Calculated properties

crystal	system	functional	remark	result
H(ads) on WSi2(112) (tetragonal, Si termination, Si precoverage 14.5 nm⁻²)	supercell area of 1.24 nm²	r²SCAN+rVV10//rev-vdW-DF2	the same calculation in rev-vdW-DF2 missed its lab check on clean surfaces; the surface itself rearranges; the search may have missed a lower arrangement of the layer	ΔE_form, H2(g) reference -0.79 eV; adsorption energy penalty vs. the clean surface (positive = weaker binding) -0.10 eV
clean W(110)	C atom (bonded to 3 H and Ga) of intact adsorbed GaMe3, areal coverage of 0.88 per square nanometer	r²SCAN ΔSCF on r²SCAN+rVV10 geometries	not checked against measurements; at best metastable, as a reacted form is lower	ΔBE(C 1s) vs. C bonded to 3 H and Ga in GaMe3(g) (adsorbate-free surface work function added) -1.36 eV; initial-state part of the C 1s shift (relative to C bonded to 3 H and Ga in gaseous GaMe3, after adding the adsorbate-free surface's work function) 0.95 eV; final-state (screening) part of the C 1s shift (relative to C bonded to 3 H and Ga in gaseous GaMe3, after adding the adsorbate-free surface's work function) -2.31 eV
SiF2I2 adsorbed on Ni/Si-terminated NiSi(010) (axes b < a < c)	-	rev-vdW-DF2	-	minimum bond length from adsorbed-species iodine to surface nickel 2.71 Å; r(F–Si) within the adsorbate 1.59 Å; d_max(Si-I) within the adsorbate 2.50 Å
hydroxylated m-ZrO2(-111) slab with 4.5 bridge-bonded OH per nm² of surface	C atom (bonded to 3 H and C) of intact adsorbed MeCHO, areal coverage of 0.75 per square nanometer	PBEsol ΔSCF on r²SCAN+rVV10 geometries	not checked against measurements; a bond of the surface opens	core-level C 1s binding-energy shift (relative to C bonded to 3 H and C in gaseous MeCHO) -1.58 eV
a 5-atom Re cluster on β-Si3N4(10-10) with 4.5 NH2 and 4.5 NH per nm²	lowest form found, unreacted with the surface	rev-vdW-DF2	the same calculation in r2SCAN+rVV10 missed its lab check; may include a change of the surface itself; rests on an intact structure that is metastable against reacting with the surface; a cluster changed between flat and heaped in this method	cluster binding energy per atom vs. separated adatoms on the surface (positive = bound) 4.15 eV; dissociation energy for loss of one atom as an isolated adatom 5.11 eV; per-atom energy with the bulk metal as zero 3.35 eV; binding energy per atom relative to free atoms (positive = bound) 4.73 eV; splitting energy into 3-atom + 2-atom adsorbed clusters 6.10 eV
c-BN	carbon–silicon complex (CB–SiB), charge +1, spin 1/2, about Cs symmetry, nucleus: B with 4 N at 1.54 to 1.60 Å, 2.59 Å from the atom with the most spin, mean of 2 alike	r²SCAN on HSE06 geometries	this charge is never the stable one; in a test radical the isotropic part was over 25% off the all-electron value	a_iso(¹¹B) 6.28 MHz; ¹¹B anisotropic hyperfine constant b (A∥ = a + 2b) 1.31 MHz
subsurface interstitial N under the Ru(10-11) surface	the most weakly bound atom of an adsorbed layer of 10.6 N atoms/nm² (7 per cell), with the others left on the surface, most stable site up to 2.15 Å deep	r²SCAN+rVV10 on rescaled rev-vdW-DF2 geometries	the same calculation in rev-vdW-DF2 missed its lab check on pure metals; reference state: metastable, as a structure with two adatoms bonded lies lower	energy with respect to surface-adsorbed N 0.22 eV
gas-phase oxidative addition NbHCp2 + H2 → NbH3Cp2	-	ωB97X-D3(BJ)	-	cleaved H-H bond distance in the product 3.02 Å; bond order (Mayer) of the cleaved hydrogen–hydrogen bond in the reaction product 0.00; product Nb-H bond length (bond formed by the reaction) 1.73 Å; Mayer's bond order for the new niobium-hydrogen bond in the reaction product 0.86; q_Hirshfeld(Nb) in the product 0.41 e